Computed values

DFT-PBE predicts that CoCu$_{2}$ in Fm$\bar{3}$m, cubic has a total magnetic moment per atom of 0.6 μB/atom.

MACE-MPA-0 (machine-learned potential) predicts that GaN$_{3}$Sc$_{2}$ in P$\bar{3}$m1, trigonal (-2.25% biaxial (0001) strain at constant perpendicular cell length) (remark: without LO-TO splitting) has a highest-frequency Γ mode without LO–TO splitting of 659 cm⁻¹.

SevenNet-l3i5 (machine-learned potential) predicts that MgCd2ZnTe4 in P3m1 has a lowest ω$_{opt}$(Γ) (< 0 if imaginary) of 24.29 cm⁻¹.

HSEsol predicts that 2H-copper aluminum oxide in P6$_{3}$/mmc, hexagonal has a calculated E$_{gap}$ of 3.5 eV.